DFT results

1. α-cristobalite SiO2(101) surface with 4.9 single silanols/nm², etch step (*O)2SiF2 + HCl(g) + NH3(g) → (*O)SiClF2 + *OH + NH3(g) (HCl breaking the Si-O back bond, with NH3 as the proton's relay; once the site has reacted with 1 HF), 1.63 nm² supercell: RPBE//r²SCAN+rVV10 (remark: not checked against measurements; a proton is already shared or passed in the adsorbed state) total binding energy of the two coadsorbed reactants relative to the free molecules and surface (negative if bound) -1.00 eV
2. amorphous Si3N4 surface terminated with 4.3 NH2 and 4.3 NH per nm², etch step (*N)SiF3 + HF(g) + NH3(g) → *NH + NH3(g) + SiF4(g) (HF breaking the last Si-N back bond, with NH3 as the proton's relay; once the site has reacted with 2 HF), reacting Si initially has nearest neighbors F at 1.58, 1.58 and 1.58 Å and N at 1.67 Å and loses its bond to the one at 1.67 Å, 1.16 nm² cell: HSE06-D3(BJ)//r²SCAN+rVV10 (remark: not checked against measurements; one patch of a glass that a learned potential made; one site of one small amorphous model; the surface is metastable, as it has a lower form) total binding energy of the two coadsorbed reactants relative to the free molecules and surface (negative if bound) -1.27 eV